Calculated properties

With hybrid DFT (HSE06), we obtain for the (110) surface plane of BaSr4Ca (P4/mmm) (10.0 Å thick) (remark: doubtful: the cells may differ in a second way, such as a distortion that only some of them made, so their differences needn't come from the stated change) a near-Fermi-level density of states (DOS, window half-width ≈ 0.2 eV) of 1.249 states/eV per atom.